At the mBEEF level, Cs2LiInI4 in P2/m, monoclinic (remark: doubtful: it relaxed to a cell whose proportions differ from the given one's by over 8%) shows a volume of 49 Å³/atom. At the r²SCAN level, chalcopyrite zinc silicon nitride shows a lowest optical phonon at the zone centre (negative if imaginary) of 185.1 cm⁻¹, a mean lattice thermal conductivity at 300 K of 52.16 W/(m K), a lattice thermal conductivity across the c axis at 300 K of 50.98 W/(m K), a lattice thermal conductivity along the c axis at 300 K of 54.53 W/(m K) and a mean lattice thermal conductivity at 300 K with a single isotope of each element of 54.82 W/(m K).